DFT-r2SCAN predicts that monoclinic MgSc8Zr2 (C2/m, no. 12) has a magnetic moment per atom of 0.00 μB/atom.

DFT-r2SCAN predicts that orthorhombic CuF5Pd (Immm, no. 71) has a calculated bandgap of 0.07 eV.

DFT-r2SCAN predicts that tetragonal Cu3GaPt4 (I4/mmm, no. 139) has a Ga 4p orbital occupancy per atom of 2.3 and a Ga 4p-band center vs. EF (occupied states) of -4.82 eV.

r2SCAN+rVV10 gives monoclinic In2Se2Te (C2/m, no. 12) an In 5s orbital occupancy per atom of 1.1, an occupied In 5s band center relative to the valence band maximum of -6.03 eV, an In 5p orbital occupancy per atom of 1.6, a Te 5s orbital occupancy per atom of 1.7, an occupied Te 5s band center relative to the valence band maximum of -10.76 eV and a Te 5p orbital occupancy per atom of 4.3.

DFT-r2SCAN predicts that monoclinic AgF4Li (C2/c, no. 15) has a second-order elastic constant C11 of 83.8 GPa, a second-order elastic constant C12 of 22.3 GPa, a second-order elastic constant C13 of 35.1 GPa, a second-order elastic constant C22 of 46.0 GPa, a second-order elastic constant C23 of 32.6 GPa and a second-order elastic constant C33 of 84.3 GPa.

DFT-r2SCAN gives tetragonal Al2GaPd6 (P42/mnm, no. 136) an EFG tensor eigenvalue Vzz for Ga of 2.86 ×10²¹ V/m², a Ga-site field-gradient asymmetry parameter of 0.01, a magnitude of the Ga quadrupole coupling constant of 11.8 MHz, a highest NQR transition frequency for Ga of 5.91 MHz, an EFG tensor eigenvalue Vzz for Al of -0.85 ×10²¹ V/m² and an Al-site field-gradient asymmetry parameter of 0.47.

r2SCAN+U+rVV10 predicts that monoclinic Br5FePd (C2/c, no. 15) has a magnetic moment per atom of 0.00 μB/atom.

DFT-r2SCAN predicts that orthorhombic Au2Pd6Si (Amm2, no. 38) has a nearest-neighbour Pd–Si distance of 2.41 Å, a nearest-neighbour Pd–Au distance of 2.75 Å and a Pd–Pd nearest-neighbor distance of 2.78 Å.

r2SCAN+rVV10 predicts that orthorhombic Bi3ScSr (Pbcm, no. 57) has a Sr 4d projected DOS at the Fermi level (states/eV per Sr atom) of 0.30, a Sc 3d projected DOS at the Fermi level (states/eV per Sc atom) of 0.56, a Bi 6s projected DOS at the Fermi level (states/eV per Bi atom) of 0.022 and a Bi 6p projected DOS at the Fermi level (states/eV per Bi atom) of 0.38.

DFT-r2SCAN gives rhombohedral Al2LaPd4Zn (R-3m, no. 166) a ρλ figure of merit along the worst transport axis of 19.8 ×10⁻¹⁶ Ω m².

DFT-r2SCAN predicts that ZrMnSn (P63/mmc) has a Zr 4d orbital occupancy per atom of 3.3, a Zr 4d-band center vs. EF (occupied states) of -1.86 eV, a Mn 3d orbital occupancy per atom of 5.6, a Mn 3d-band center vs. EF (occupied states) of -2.95 eV, a Sn 5s orbital occupancy per atom of 1.4 and a Sn 5s-band center vs. EF (occupied states) of -8.25 eV.

r2SCAN+rVV10 gives trigonal CaCl6Hf (P-31c, no. 163) a formation enthalpy of -2.42 eV per atom.

DFT-r2SCAN gives tetragonal FeIr2Ru (P4/mmm, no. 123) an optical absorption per unit volume of a small spherical particle in water between 400 and 700 nm of 7.4 μm²/μm³ and an optical absorption per unit volume of a small spherical particle in water between 700 and 1350 nm of 2.0 μm²/μm³.

DFT-r2SCAN gives monoclinic Ag2Ca3Sr2 (C2/m, no. 12) an average QTAIM charge of Sr of 1.11 e, an average QTAIM charge of Ca of 0.82 e and an average QTAIM charge of Ag of -2.34 e.

DFT-r2SCAN gives rhombohedral Rh2SbSr (R-3m, no. 166) a real dielectric function ε1(633 nm) of 1.2 and an imaginary part of the dielectric function at 633 nm of 12.

DFT-r2SCAN predicts that BaF3 (Pmmn) has a slope of Eg versus pressure of -15.4 meV/GPa, a calculated ∂Eg/∂(ln V) of 0.89 eV, a calculated derivative of the smallest direct gap with respect to ln V of 0.71 eV, a d ln μ/d ln V of the magnetic moment μ of 0.10 and a B of 57.7 GPa.